[HSE12s] Ta2Ru3Co3 (P-4m2), Pt substituting for Co (next to 4 Co, 4 Ru and 4 Ta), 1 in 12: density of states within about 0.4 eV of the Fermi level = 0.580 states/eV per atom
[r2SCAN+D3(BJ)+SOC] Sn₄S₅SeTe₂ (Pm, no. 6): density of states within about 0.4 eV of the Fermi level = 0.192 states/eV per atom
[r2SCAN] MgTi2Rh3 (P4/mmm), Pd substituting for Rh (next to 4 Mg, 6 Rh and 4 Ti), 1 in 12: density of states within about 0.4 eV of the Fermi level = 0.797 states/eV per atom
[BEEF-vdW] LiBa3Ta2O9 (P-3m1): density of states within about 0.4 eV of the Fermi level = 0.659 states/eV per atom
[PBEsol] In₃Al₅P₆Sb₂ (Cm, no. 8), neutral antisite antimony on the indium sublattice (Sb_In) (site 3 of 3), 48-atom supercell (remark: doubtful: it relaxed to a cell whose proportions differ from the given one's by over 8%): density of states within about 0.4 eV of the Fermi level = 0.106 states/eV per atom
[LDA] TiSn₂TaSe₆S₂ (Pm, no. 6): density of states within about 0.4 eV of the Fermi level = 0.308 states/eV per atom
[r2SCAN+D3(BJ)] ZrVRh₆ (P4/mmm, no. 123), neutral antisite rhodium on the vanadium sublattice (Rh_V), 32-atom supercell: density of states within about 0.4 eV of the Fermi level = 0.818 states/eV per atom
[HSE06] pyrochlore Y₂V₂O₇: density of states within about 0.4 eV of the Fermi level = 0.000 states/eV per atom, largest spin moment on one atom = 0.890 μB
[r2SCAN] LaPdGa (P31m, no. 157), indium-on-gallium substitution (In_Ga), 1 out of 9: density of states within about 0.4 eV of the Fermi level = 0.596 states/eV per atom
[r2SCAN+SOC] La3In4Ge (I4/mcm), Si substituting for Ge, 1 in 4: density of states within about 0.4 eV of the Fermi level = 0.613 states/eV per atom
[optB88-vdW] hafnium ditelluride (P3̄m1, no. 164), at a (0001) biaxial strain of -2.4%: density of states within about 0.4 eV of the Fermi level = 0.304 states/eV per atom
[HSE06] Al2Ga2N2PSb (Amm2): density of states within about 0.4 eV of the Fermi level = 0.115 states/eV per atom
[HSE06] Ti6CSb (R-3): density of states within about 0.4 eV of the Fermi level = 0.433 states/eV per atom
[r2SCAN] Y4Rh3Pt (P4/mmm), neutral Rh vacancy (site 2 of 3), 32-atom cell: density of states within about 0.4 eV of the Fermi level = 0.488 states/eV per atom
[r2SCAN+SOC] ordered WGe₀.₂₅Si₁.₇₅ (P4mm, no. 99), aluminum-on-silicon substitution (Al_Si) (site 4 of 5), 1 out of 28: density of states within about 0.4 eV of the Fermi level = 0.160 states/eV per atom
[HSE06] ZrSi2 (C2/c): density of states within about 0.4 eV of the Fermi level = 0.216 states/eV per atom
[PBEsol] BaNbP2O8 (P-3m1), Si substituting for P, 16.7% Si: density of states within about 0.4 eV of the Fermi level = 0.332 states/eV per atom
[HSE06] TiRhAs (Pnma) (remark: doubtful: the average over energy may be far from the value at the Fermi level itself, and can even change the other way): density of states within about 0.4 eV of the Fermi level = 0.225 states/eV per atom
[HISS] SrPd3Au2 (P6/mmm): density of states within about 0.4 eV of the Fermi level = 0.269 states/eV per atom
[r2SCAN] TiInAl₂N₄ (Pm, no. 6): density of states within about 0.4 eV of the Fermi level = 0.290 states/eV per atom, spin polarisation near the Fermi level = 51.27 %, largest spin moment on one atom = 0.640 μB, energy of mixing from TiAlN2 and InAlN2 in the P3m1 structure = 42.39 meV/atom
[HSE12] V₈MoW₃Ni₄ (I4/mmm, no. 139) (remark: doubtful: the cells may be in different spin or electronic states, so their differences needn't come from the stated change): density of states within about 0.4 eV of the Fermi level = 0.690 states/eV per atom
[mBEEF] TaMoSi (P6̄2m, no. 189), arsenic-on-silicon substitution (As_Si) (6-fold site), 1 out of 9: density of states within about 0.4 eV of the Fermi level = 0.321 states/eV per atom
[SOGGA11] HfZrTi2As2 (I4mm), neutral Hf vacancy, 30-atom cell: density of states within about 0.4 eV of the Fermi level = 0.705 states/eV per atom
[r2SCAN] HfTi5V2N4 (Pm): density of states within about 0.4 eV of the Fermi level = 0.532 states/eV per atom